Computed values

| Compound | Symmetry | Case | Theory | Relative change in the (0001) interplanar spacing [%] |
|---|---|---|---|---|
| rhombohedral GaN | #160 | +1.6% biaxial strain parallel to (0001) | r²SCAN | -0.699 |
| rhombohedral AlBN2 | #160 | +2% biaxial strain parallel to (0001) | GGA-PBEsol | -0.594 |
| rhombohedral MoZn3O6 | #146 | +1% biaxial strain parallel to (0001) | r²SCAN | -0.118 |
| rhombohedral CdMgSTe | #160 | +1% biaxial strain parallel to (0001) | r²SCAN | -0.731 |
| trigonal Ga3P2As | #156 | -2.25% biaxial strain parallel to (0001) | GGA-PBEsol | 1.069 |
| laitakarite (Bi4Se3) | R-3m | +3% biaxial strain in the (0001) plane | r2SCAN+D3(BJ) | -3.958 |
| Mg2Zn2S3Te | R3m | +0.75% biaxial strain in the (0001) plane | HSE | -0.464 |
| Nb3MoS8 | R3m | -1.5% biaxial strain in the (0001) plane | rVV10 | 0.640 |
| KInCl3 | R3 | +0.5% biaxial strain in the (0001) plane | r²SCAN | -0.791 |
| trigonal Zn2Cd6SSe7 | #156 | +3% biaxial strain parallel to (0001) | HSE | -2.304 |
| rhombohedral NbLi3S3Te | #160 | -1% biaxial strain parallel to (0001) | r²SCAN | 1.070 |
| rhombohedral Al5AsSb4 | #160 | -1.6% biaxial strain parallel to (0001) | r²SCAN | 0.837 |
| InAl3As2Sb2 | R3m | -1.5% biaxial strain in the (0001) plane | HSE | 0.804 |
| hexagonal Cu2Hf | #191 | +1.5% biaxial strain parallel to (0001) | r²SCAN | -1.588 |
| rhombohedral SnB2TiS6 | #148 | +0.5% biaxial strain parallel to (0001) | HSE | -0.663 |
| hexagonal Ni6Ge2Si | #189 | -1% biaxial strain parallel to (0001) | GGA-PBEsol | 2.246 |